First-principles data

Mg3ZnO4 (space group P4/mmm) (-3.6% uniaxial strain along [001]) was studied in HSE06@PBE, where its calculated band gap equals 4.61 eV.
Al3GaZn2O8 (space group Cm, No. 8) was studied in GGA-PBE, where its volume per atom equals 10.4 Å³ per atom.
Within r2SCAN meta-GGA, Mn2CdKF7 (space group Imma, No. 74) is found to have a magnetic moment per atom of 0.00 μB per atom.
Within PET-MAD-S 1.6 (machine-learned potential), SnK2BrClI4 (space group I4mm, No. 107) is found to have a lowest q = 0 optical phonon frequency ν_opt (minus sign if imaginary) of -33.14 cm^-1.